Computed values

According to HSE06 on r²SCAN geometries, an O atom (bonded to 3 In; 3.17 Å from the defect) at an O vacancy holding two H (charge +2; as one H on metal and a hydroxyl; the missing O was bonded to 2 In and 1 Ga; nearest metals Ga at 1.8 Å, In at 2.1 Å, In at 3.0 Å, Ga at 3.7 Å and Ga at 3.7 Å) in amorphous InGaZnO4 (remark: such values missed their lab check; a learned potential made the glass; the sign means little, as η is near 1) has a quadrupole coupling C_Q of ¹⁷O of 4.36 MHz.